compound, symmetry, system, functional, remark, result
PtAg3, Pm-3m, +3.6% shear strain between [001] and [110], hybrid DFT (HSE06), -, electronic DOS in a window of about ±0.2 eV centered on the Fermi energy 0.240 states/eV per atom; Fermi-surface average of vF 11.57 10⁵ m/s
Nb5MoSn2, P-4m2, -1% biaxial strain in the (001) plane, SOGGA11, -, electronic DOS in a window of about ±0.2 eV centered on the Fermi energy 0.986 states/eV per atom; E_strained − E_unstrained 3.565 meV atom⁻¹; average in-plane stress (σxx + σyy)/2 (tensile > 0) -2.860 GPa
cubic GePd, "F-43m, No. 216", -, mBEEF, -, electronic DOS in a window of about ±0.2 eV centered on the Fermi energy 0.455 states/eV per atom; Fermi-surface average of vF 9.323 10⁵ m/s; ΔE relative to Pnma 486.1 meV atom⁻¹
Nb6Mo, C2/m, -, DFT (LDA), -, electronic DOS in a window of about ±0.2 eV centered on the Fermi energy 1.236 states/eV per atom
tetragonal AuNb, "P4/mmm, No. 123", -, r2SCAN-L, -, electronic DOS in a window of about ±0.2 eV centered on the Fermi energy 0.853 states/eV per atom; Fermi-surface average of vF 5.226 10⁵ m/s
orthorhombic Al3Au2HfPtZr2, "Amm2, No. 38", -, DFT (LDA), -, electronic DOS in a window of about ±0.2 eV centered on the Fermi energy 0.383 states/eV per atom
tetragonal Co8Ru, "I4/mmm, No. 139", at the lattice parameters of RuIr8, DFT-PBEsol, -, electronic DOS in a window of about ±0.2 eV centered on the Fermi energy 1.318 states/eV per atom; spin polarization P close to the Fermi level -69.63 %; largest on-site spin moment 2.006 μ_B
hexagonal GaRhZr, "P-6m2, No. 187", -, vdW-DF-cx, -, electronic DOS in a window of about ±0.2 eV centered on the Fermi energy 0.754 states/eV per atom; Fermi-surface average of vF 4.420 10⁵ m/s; ΔE relative to P-62m 94.96 meV atom⁻¹
orthorhombic CoMoRu, "Amm2, No. 38", under biaxial strain of -0.5% in the (001) plane, DFT (LDA), -, electronic DOS in a window of about ±0.2 eV centered on the Fermi energy 0.982 states/eV per atom
Y2TaNb3Ge4, C222, -, v2-sregTM, -, electronic DOS in a window of about ±0.2 eV centered on the Fermi energy 0.324 states/eV per atom
orthorhombic MoPd, "Pmma, No. 51", -, OFR2, -, electronic DOS in a window of about ±0.2 eV centered on the Fermi energy 0.811 states/eV per atom; Fermi-surface average of vF 3.632 10⁵ m/s
cubic Ca6OSc2, "Fm-3m, No. 225", -, hybrid DFT (HSE06), -, electronic DOS in a window of about ±0.2 eV centered on the Fermi energy 0.860 states/eV per atom; Voigt–Reuss–Hill shear modulus 12.25 GPa; Young's modulus (Voigt–Reuss–Hill average) 32.33 GPa; elastic stiffness c11 35.19 GPa; elastic stiffness c12 27.10 GPa; elastic stiffness c44 24.62 GPa
monoclinic Cr2V, "P21/m, No. 11", -, DFT (r2SCAN), -, electronic DOS in a window of about ±0.2 eV centered on the Fermi energy 0.601 states/eV per atom
tetragonal CoGa3Ni2, "P4/mmm, No. 123", -, DFT-PBEsol, -, electronic DOS in a window of about ±0.2 eV centered on the Fermi energy 0.554 states/eV per atom; Voigt–Reuss–Hill shear modulus 52.66 GPa; Young's modulus (Voigt–Reuss–Hill average) 144.2 GPa; elastic stiffness c11 219.1 GPa; elastic stiffness c12 163.8 GPa; elastic stiffness c13 173.8 GPa
trigonal NbPt2SSe5, "P3m1, No. 156", -, DFT (r2SCAN), -, electronic DOS in a window of about ±0.2 eV centered on the Fermi energy 0.277 states/eV per atom
orthorhombic Ge2NbSi4W2, "Fmm2, No. 42", "-2.25% [010] uniaxial strain, lateral dimensions fixed", DFT (r2SCAN), -, "electronic DOS in a window of about ±0.2 eV centered on the Fermi energy 0.267 states/eV per atom; E_strained − E_unstrained 11.38 meV atom⁻¹; uniaxial stress (+ tensile, − compressive) -11.76 GPa"
rhombohedral perovskite CuLaO3, -, under biaxial strain of +1% in the (0001) plane, LAK, -, electronic DOS in a window of about ±0.2 eV centered on the Fermi energy 0.253 states/eV per atom
tetragonal Ag4AlHg5, "P4/mmm, No. 123", at the lattice parameters of Ag4Zn5Al, DFT (r2SCAN), doubtful, electronic DOS in a window of about ±0.2 eV centered on the Fermi energy 0.235 states/eV per atom
Ir3Au, R-3m, -, OFR2, -, electronic DOS in a window of about ±0.2 eV centered on the Fermi energy 0.919 states/eV per atom; Fermi-surface average of vF 5.255 10⁵ m/s; ΔE relative to I4/mmm -159.6 meV atom⁻¹
tetragonal CuIr3Si4Zr2, "P-4m2, No. 115", -, optB86b-vdW, -, electronic DOS in a window of about ±0.2 eV centered on the Fermi energy 0.440 states/eV per atom
monoclinic Co3O6Rb, "C2/m, No. 12", -, PBEsol+SOC, -, electronic DOS in a window of about ±0.2 eV centered on the Fermi energy 0.676 states/eV per atom; largest on-site spin moment 0.541 μ_B; maximum absolute m_orb over all atomic sites 0.066 μ_B
orthorhombic MgN5Zr4, "Immm, No. 71", under biaxial strain of +1.5% in the (001) plane, BEEF-vdW, -, electronic DOS in a window of about ±0.2 eV centered on the Fermi energy 0.264 states/eV per atom; E_strained − E_unstrained 7.557 meV atom⁻¹; average in-plane stress (σxx + σyy)/2 (tensile > 0) 6.848 GPa
α-Sn, Fd-3m, +3% shear strain between [001] and [110], SCAN, -, electronic DOS in a window of about ±0.2 eV centered on the Fermi energy 0.079 states/eV per atom; E_strained − E_unstrained 2.185 meV atom⁻¹; τ 0.740 GPa
cubic CrNi3S4, "P-43m, No. 215", -, DFT (r2SCAN), -, electronic DOS in a window of about ±0.2 eV centered on the Fermi energy 1.077 states/eV per atom